Calculated properties

Within optB88-vdW//rev-vdW-DF2, Al(CH3)2BrCl* → Al(CH3)2Cl* + Br* on Al/Sc-terminated Al3Sc(111) (remark: this method puts whole depositions too far uphill) is found to have a reaction energy (each species adsorbed separately) of -0.36 eV.